We ran DFT (PBE) on Fe3Co4Pd5 (Pmmm) (on the lattice of Fe3Co4Ni5) and found that its ⟨d_NN⟩ is 2.469 angstrom and its average distance from the Pd site to its 12 nearest neighbors is 2.514 angstrom.
When Ge2 Pd1 Pt3 Si2 (Pm) (using the Pt3NiGe2Si2 cell parameters) is calculated with DFT (PBEsol), the ⟨d_NN⟩ is 2.443 angstrom and the average distance from the Pd site to its 10 nearest neighbors is 2.652 angstrom.